Simulation summary

Task: estimate the DFT (PBEsol) result for a (11-20) slab of Pt2NiAg (thickness ≈ 8 Å, Zn substituted for the outermost Ag).
Answer: density of states N(E) averaged over approximately E_F ± 0.2 eV 1.354 states/eV per atom, spin polarization P close to the Fermi level -52.12 % and maximum spin magnetic moment on a single atom 0.866 μB

Q: What does DFT (r2SCAN) give for MgIn6Sn2 in P-3m1 (remark: doubtful)?
A: The density of states N(E) averaged over approximately E_F ± 0.2 eV is 0.377 states/eV per atom.

Task: estimate the hybrid DFT (HSE06) result for Pd3In (3 1 1) in Pm-3m, #221 (3.6 Å thick layer).
Answer: density of states N(E) averaged over approximately E_F ± 0.2 eV 0.446 states/eV per atom

Q: What does optB88-vdW give for the (100) surface of BaRhPtIn2 in P4/nmm (9.3 Å film)?
A: The density of states N(E) averaged over approximately E_F ± 0.2 eV is 0.423 states/eV per atom.

Task: estimate the hybrid DFT (HSE06) result for TaCu2Al (1 1 0) in P4/mmm, #123 (6.1 Å thick layer) (remark: doubtful).
Answer: density of states N(E) averaged over approximately E_F ± 0.2 eV 0.472 states/eV per atom

Q: What does PBEsol+SOC give for Ni8Al in I4/mmm, #139?
A: The density of states N(E) averaged over approximately E_F ± 0.2 eV is 1.356 states/eV per atom, the maximum spin magnetic moment on a single atom is 0.391 μB and the largest absolute orbital contribution to an atom's magnetic moment is 0.028 μB.

Task: estimate the DFT (r2SCAN) result for Ti3MoC3N (11-20) in R3m, #160 (4.5 Å thick layer).
Answer: density of states N(E) averaged over approximately E_F ± 0.2 eV 0.406 states/eV per atom

Q: What does EV93 give for a (101) slab of Pt3Ga (thickness ≈ 9 Å, Ni substituted for the outermost Pt)?
A: The density of states N(E) averaged over approximately E_F ± 0.2 eV is 0.785 states/eV per atom, the spin polarization P close to the Fermi level is -31.51 % and the maximum spin magnetic moment on a single atom is 0.612 μB.

Task: estimate the DFT (PBEsol) result for Ti4C (10-11) in R-3m, #166 (7.7 Å thick layer).
Answer: density of states N(E) averaged over approximately E_F ± 0.2 eV 1.057 states/eV per atom

Q: What does hybrid DFT (HSE06) give for the (100) surface of Co2Ni8Zn in C2/m (18.2 Å film) (remark: doubtful: the run may have ended in a false, metastable or unconverged electronic or spin state)?
A: The density of states N(E) averaged over approximately E_F ± 0.2 eV is 0.209 states/eV per atom and the spin polarization P close to the Fermi level is -3.27 %.

Q: What does DFT (r2SCAN) give for WPd5Cu4 (1 0 1) in P4/mmm, #123 (11.0 Å thick layer)?
A: The density of states N(E) averaged over approximately E_F ± 0.2 eV is 0.593 states/eV per atom.

Task: estimate the DFT (r2SCAN) result for Nb2V2C3 in C2/m, #12.
Answer: density of states N(E) averaged over approximately E_F ± 0.2 eV 0.500 states/eV per atom

Q: What does hybrid DFT (HSE06) give for a (100) slab of Mg2Ru2Sn (roughly 10 angstroms thick, using the ordered phase's crystallographic axes, outermost magnesium atoms replaced by cadmium) (remark: doubtful: the cells may be in different spin or electronic states, so their differences needn't come from the stated change)?
A: The density of states N(E) averaged over approximately E_F ± 0.2 eV is 0.318 states/eV per atom.

Q: What does hybrid DFT (HSE06) give for MgRhZn in I4/mmm?
A: The density of states N(E) averaged over approximately E_F ± 0.2 eV is 0.325 states/eV per atom.

Task: estimate the rev-vdW-DF2 result for BaAuSn (11-20) in P63/mmc, #194 (7.0 Å thick layer) (remark: doubtful).
Answer: density of states N(E) averaged over approximately E_F ± 0.2 eV 1.080 states/eV per atom

Q: What does DFT (r2SCAN) give for a (11-20) slab of Ba2AgSi (roughly 9 angstroms thick, using the ordered phase's crystallographic axes, outermost silver atoms replaced by gold) (remark: doubtful: a missing or small moment may come from starting with too little spin, or none)?
A: The density of states N(E) averaged over approximately E_F ± 0.2 eV is 0.582 states/eV per atom.

Task: estimate the hybrid DFT (HSE06) result for Zr2ZnIn (1 1 0) in P4/mmm, #123 (4.3 Å thick layer).
Answer: density of states N(E) averaged over approximately E_F ± 0.2 eV 1.256 states/eV per atom

Task: estimate the HLE17 result for Hf3ZrC2N2 (11-20) in R3m, #160 (8.1 Å thick layer).
Answer: density of states N(E) averaged over approximately E_F ± 0.2 eV 0.303 states/eV per atom

Q: What does DFT (PBEsol) give for Au3Cu (1 0 0) in I4/mmm, #139 (5.9 Å thick layer) (remark: doubtful)?
A: The density of states N(E) averaged over approximately E_F ± 0.2 eV is 0.331 states/eV per atom.

Q: What does optB88-vdW give for Y4Rh2Au (10-11) in R-3m, #166 (8.2 Å thick layer)?
A: The density of states N(E) averaged over approximately E_F ± 0.2 eV is 0.850 states/eV per atom.

Task: estimate the DFT (r2SCAN) result for Nb2WMo (1 1 0) in F-43m, #216 (6.8 Å thick layer) (remark: doubtful).
Answer: density of states N(E) averaged over approximately E_F ± 0.2 eV 0.958 states/eV per atom

Q: What does r²SCAN+rVV10 give for SrNiAl2 (0 0 1) in Cmcm, #63 (10.7 Å thick layer) (remark: doubtful)?
A: The density of states N(E) averaged over approximately E_F ± 0.2 eV is 0.581 states/eV per atom.

Task: estimate the hybrid DFT (HSE06) result for VMo2CrN4 in P3m1, #156.
Answer: density of states N(E) averaged over approximately E_F ± 0.2 eV 0.322 states/eV per atom

Q: What does hybrid DFT (HSE06) give for SrAgAl2Si in Imm2?
A: The density of states N(E) averaged over approximately E_F ± 0.2 eV is 0.193 states/eV per atom.

Task: estimate the HSEsol result for the (100) surface of Ti2Ag in I4/mmm (7.3 Å film).
Answer: density of states N(E) averaged over approximately E_F ± 0.2 eV 0.680 states/eV per atom

Task: estimate the r²SCAN+D3(BJ) result for 1T-tantalum carbosulfide.
Answer: density of states N(E) averaged over approximately E_F ± 0.2 eV 0.247 states/eV per atom

Q: What does hybrid DFT (HSE06) give for PdSnSe2 (11-20) in R-3m, #166 (7.9 Å thick layer)?
A: The density of states N(E) averaged over approximately E_F ± 0.2 eV is 0.380 states/eV per atom.

Task: estimate the hybrid DFT (HSE06) result for ScPdGa (0 0 1) in Pnma, #62 (11.2 Å thick layer).
Answer: density of states N(E) averaged over approximately E_F ± 0.2 eV 0.575 states/eV per atom

Q: What does DFT (r2SCAN) give for Nb2WSi2 in P4/mbm?
A: The density of states N(E) averaged over approximately E_F ± 0.2 eV is 0.518 states/eV per atom.

Task: estimate the DFT (LDA) result for MnCoNi2 (1 0 0) in I4/mmm, #139 (5.2 Å thick layer).
Answer: density of states N(E) averaged over approximately E_F ± 0.2 eV 1.513 states/eV per atom, spin polarization P close to the Fermi level -15.40 % and maximum spin magnetic moment on a single atom 3.611 μB

Q: What does HISS give for the (110) surface of MgZr4Cu in P4/mmm (8.8 Å film) (remark: doubtful: the average over energy may be far from the value at the Fermi level itself, and can even change the other way)?
A: The density of states N(E) averaged over approximately E_F ± 0.2 eV is 0.654 states/eV per atom.

Task: estimate the DFT (PBEsol) result for Ti4SiC2S (11-20) in P-6m2, #187 (4.6 Å thick layer).
Answer: density of states N(E) averaged over approximately E_F ± 0.2 eV 0.534 states/eV per atom